Simulation summary

a mean-field microkinetic model on RPBE//rev-vdW-DF2 (worse than guessing on published processes) run on thermal ALD of Ir on Ir(211) from Ir(CH2CHCHCH2)Cp, then N2H4, doses: 10 Pa for 2 s then 100 Pa for 10 s, with 5 s purges (remark: this model missed its lab check; every site acts as a step edge in the model; the precursor already loosens a ligand as it lands; the model has no sink for the precursor's carbon, so any that stays limits growth; self-limited growth, with solid C favoured) finished: net growth per cycle of iridium at a deposition temperature of 100 °C = 3.1 atoms/nm², net growth per cycle of iridium at a deposition temperature of 200 °C = 5.1 atoms/nm²
a mean-field microkinetic model on RPBE//rev-vdW-DF2 (worse than guessing on published processes) run on AB-type thermal ALD of IrSi (A = Ir(Cp)(CO)2, B = SiH₃N(CH₃)₂) on Si-terminated IrSi(011) (cell axes b < a < c), doses: 10 Pa for 2 s then 100 Pa for 10 s, with 5 s purges (remark: this model missed its lab check; growth from the precursor alone may be false; the precursor already loosens a ligand as it lands; the model has no sink for the precursor's carbon, so any that stays limits growth; no growth of IrSi, with solid C favoured; that may be false, as this functional puts deposition too far uphill) finished: net growth per cycle of iridium at a deposition temperature of 200 °C = 0.00 atoms/nm², net growth per cycle of silicon at a deposition temperature of 200 °C = 0.00 atoms/nm², net growth per cycle of iridium at a deposition temperature of 300 °C = 0.00 atoms/nm², net growth per cycle of silicon at a deposition temperature of 300 °C = 0.00 atoms/nm²